Task: estimate the PBEsol result for Ge_Ti (next to 10 Pd and 4 Ti) in Ti3Pd5 (space group P4/mmm, #123) (1 in 12).
Answer: energy of substitution 0.86 eV

Q: What does rVV10 give for Cr_Hf in hafnium triselenide (space group P2_1/m, #11) (1 in 8)?
A: The energy of substitution is 3.37 eV.

Task: estimate the SevenNet-l3i5 (machine-learned potential) result for Ga_Ge in HfCoGe (space group P4/nmm, #129) (1 in 8).
Answer: energy of substitution 0.34 eV

Q: What does r2SCAN give for In_Bi in YAuBi2 (space group P4/mmm, #123) (1 in 16) (remark: doubtful: the cells may differ in a second way, such as a distortion that only some of them made, so their differences needn't come from the stated change)?
A: The energy of substitution is -0.36 eV.

Task: estimate the PBEsol result for Pb_Sr (site 2 of 2) in Sr2GeS4 (space group P2_1/m, #11) (1 in 8).
Answer: energy of substitution 3.48 eV

Q: What does AM05 give for Ni_Pt in LiLaPtSn (space group F-43m, #216) (1 in 8) (remark: doubtful: it includes the strain energy of another functional's geometry)?
A: The energy of substitution is 1.21 eV.

Task: estimate the PBEsol result for Ba_La (next to 10 Mg and 3 Pd) in Mg4La2PtPd (space group Amm2, #38) (1 in 6).
Answer: energy of substitution 0.54 eV

Task: estimate the AM05 result for Al_Sn (site 2 of 2) in SnSi2Ge3 (space group Pmm2, #25) (1 in 8) (remark: doubtful: it includes the strain energy of another functional's geometry).
Answer: energy of substitution 0.13 eV

Task: estimate the r2SCAN+rVV10 result for Li_Pd in Sr6PdNi (space group P-31c, #163) (1 in 4).
Answer: energy of substitution 1.64 eV

Q: What does PBEsol give for Sb_Re in SrReO3 (space group C2/m, #12) (1 in 6)?
A: The energy of substitution is 2.11 eV.

Q: What does PBEsol give for Mn substituting for Ru (site 3 of 4) in Ba2Ru7O18 (space group P-1) (1 in 7) (remark: doubtful)?
A: The energy of substitution is -1.60 eV.

Q: What does MACE-MPA-0 (machine-learned potential) give for Si_Al (site 2 of 4) in ordered Ga0.125Al0.875P (space group P-42m, #111) (1 in 14)?
A: The energy of substitution is 1.38 eV.

Q: What does MACE-MPA-0 (machine-learned potential) give for Cd substituting for Cu in 2H-CuAlO2 (space group P63/mmc) (1 in 8)?
A: The energy of substitution is 0.59 eV.

Task: estimate the PBEsol result for Sb_Si in Zr5Si3N (space group P6_3/mcm, #193) (1 in 12).
Answer: energy of substitution 0.46 eV

Q: What does SOGGA give for Zr_Hf in ordered HfAs0.5P0.5 (space group R-3m, #166) (1 in 32)?
A: The energy of substitution is -0.30 eV.

Task: estimate the SOGGA result for Sn substituting for Ge in BaAl2Ge2 (space group I4/mmm) (1 in 10) (remark: doubtful: it includes the strain energy of another functional's geometry).
Answer: energy of substitution 0.39 eV

Q: What does PBEsol give for Mg substituting for Sc (site 2 of 2) in ScAl2N3 (space group Cm) (1 in 6)?
A: The energy of substitution is 3.54 eV.

Q: What does PBEsol give for Bi_Sn in kesterite BeCu2SnSe4 (1 in 4)?
A: The energy of substitution is 0.99 eV.

Task: estimate the r2SCAN+D3(BJ) result for Al substituting for Cd (next to 3 S and 1 Se) in Cd2Zn4S5Se (space group Pm) (1 in 4).
Answer: energy of substitution 0.78 eV

Task: estimate the r2SCAN result for Cd_Mg in MgPtAgGa (space group F-43m, #216) (1 in 8).
Answer: energy of substitution 0.99 eV

Task: estimate the PET-OMat-S (machine-learned potential) result for Ta_Nb in NbPt6In (space group P4/mmm, #123) (1 in 4).
Answer: energy of substitution -0.36 eV

Q: What does r2SCAN give for Nb_Sn in ilmenite-type calcium tin oxide (1 in 8)?
A: The energy of substitution is -2.29 eV.

Q: What does r2SCAN give for As substituting for Si in Sc3Si2 (space group P4/mbm) (1 in 12)?
A: The energy of substitution is -1.11 eV.

Q: What does BEEF-vdW give for Hg_Cd in Y2CdGe2 (space group P4/mbm, #127) (1 in 6) (remark: doubtful: it includes the strain energy of another functional's geometry)?
A: The energy of substitution is 0.43 eV.

Q: What does r2SCAN give for Ge_Al in Ag2AlGaTe4 (space group I-4, #82) (1 in 4)?
A: The energy of substitution is 1.92 eV.

Q: What does r2SCAN give for Pt_Ir in IrAl6Si2 (space group P31m, #157) (1 in 6)?
A: The energy of substitution is 0.07 eV.

Task: estimate the N12 result for Bi_V (next to 6 Se) in Mo2V2S3Se5 (space group P3m1, #156) (1 in 6) (remark: doubtful: it includes the strain energy of another functional's geometry).
Answer: energy of substitution 4.05 eV

Q: What does rMS-RPBEl give for Ni_Nb (3-fold site) in Ba5Nb4O15 (space group P-3m1, #164) (1 in 4) (remark: doubtful: it includes the strain energy of another functional's geometry)?
A: The energy of substitution is 9.81 eV.

Q: What does r2SCAN give for Ir_Fe (3-fold site) in Fe2SnBiO6 (space group R3, #146) (1 in 8) (remark: not the ground state)?
A: The energy of substitution is 2.29 eV.

Q: What does LDA give for P substituting for Se (4-fold site) in CuSe (space group Cmcm) (1 in 18) (remark: doubtful: it includes the strain energy of another functional's geometry)?
A: The energy of substitution is 0.52 eV.

Task: estimate the PBEsol result for Sb_Bi in La3Cu3Bi4 (space group I-43d, #220) (1 in 16).
Answer: energy of substitution -0.42 eV

Task: estimate the MACE-MPA-0 (machine-learned potential) result for C_Ge in ordered Ge0.125Si0.875 (space group P2/c, #13) (1 in 4).
Answer: energy of substitution 1.41 eV